Computed values

r2SCAN+U predicts that Cu5FeSc2Ga3AlO13 (P3m1) has a volume of 11.4 Å³ per atom.
r2SCAN+U predicts that CrSbO₃ (Pnma) has a bulk modulus of 172 GPa.
r2SCAN+rVV10 predicts that CrSn₃P₄ (P2/c) has a net moment of 0.00 μB per atom.
r²SCAN gives Y₂TaO₅ (P1̄) an energy of formation of -3.40 eV per atom.
r²SCAN gives the (100) surface of CaLa2Fe3C6 (Amm2) a surface energy of 1.40 J/m².
r²SCAN gives InWO (P3̄) a volume of 16.9 Å³ per atom.
r²SCAN predicts that Ca3YW6Si8 (P1) has an energy of formation of -0.37 eV per atom.
r²SCAN gives La₂Sn₂Te (Amm2) a shear modulus of 28 GPa and a Young's modulus of 71 GPa.
r²SCAN gives Y₂CuHfO₆ (P4/mmm) a density of 6.40 g/cm³, an energy above competing phases of 314 meV/atom, a cohesive energy of 6.49 eV/atom and a states at Fermi level of 0.56 per eV per atom.
G0W0 with spin-orbit coupling predicts that Be₃Al₆GeSi₂N₁₂ (Pc) has a theoretical band gap of 6.64 eV.
r²SCAN gives Sc2Fe2Ge2C (C2/m) a theoretical band gap of 0.00 eV.
r²SCAN predicts that V₂AuGe (P1̄) has a largest atomic moment of 1.54 μB, a magnetisation of 0.00 T and a size of the spin polarisation at Fermi level of 3 %.
r²SCAN gives Mo₂Ga₂C (P6₃/mmc) an energy of formation of -0.15 eV per atom.
r2SCAN+rVV10 predicts that ZnGa₂SiS₆ (Fdd2) has an energy of formation of -0.83 eV per atom.
r2SCAN+rVV10 predicts that MgO (I4/m) has a net moment of 0.00 μB per atom.
r2SCAN+rVV10 predicts that Zn₂Al₂PN₅ (Pc) has an energy of formation of -1.06 eV per atom.
r2SCAN+rVV10 predicts that Mg₂HfAs (P4/nmm) has a volume of 20.9 Å³ per atom.
r²SCAN predicts that InAlAs₂ (Pna2₁) has a volume of 25.4 Å³ per atom.
r²SCAN predicts that Mn₂Hf₃MoN₃ (Cmme) has a largest atomic moment of 3.00 μB, a magnetisation of 0.00 T, a size of the spin polarisation at Fermi level of 0.00 % and a lead of parallel spins over the best other order of -127 meV per magnetic atom.
r²SCAN gives Ag₂SiO₃(O₂) (P2₁) a net moment of 0.00 μB per atom.
r²SCAN gives HfZrTi₂Mn₈ (R3m) a largest atomic moment of 2.97 μB, a magnetisation of 0.51 T and a size of the spin polarisation at Fermi level of 37 %.
r2SCAN+rVV10 gives the (0001) surface of As9F (P3) a surface energy of 0.03 J/m².
r2SCAN+rVV10 gives Hf₂SnO₅ (Pnma) a net moment of 0.00 μB per atom.
r²SCAN gives ScNb₃C₃ (P4₂/mnm) an energy of formation of -0.74 eV per atom.
r2SCAN+rVV10 predicts that Sc2SnSe5 (C2/m) has a density of 4.93 g/cm³, an energy above competing phases of 58 meV/atom and a cohesive energy of 4.52 eV/atom.
r²SCAN predicts that Nb₆TcBi (Pm3̄) has an energy of formation of -0.06 eV per atom.
r2SCAN+rVV10 gives AgCrVSe₄ (Imma) an energy of formation of -0.68 eV per atom.
r²SCAN predicts that the (111) facet of CsCl-type TiBe has a work function of 3.93 eV.
r2SCAN+rVV10 predicts that InCr₂BS₆ (P2₁/c) has a volume of 17.7 Å³ per atom.
HSE06+D3 predicts that La₃MoS₆ (Pnnm) has a theoretical least direct gap of 1.20 eV and a density of 5.37 g/cm³.
r2SCAN+rVV10 predicts that BeFe(SCN)₄ (P2/m) has a net moment of 0.00 μB per atom.
r²SCAN predicts that LaPt (Cmcm) has a volume of 25.3 Å³ per atom.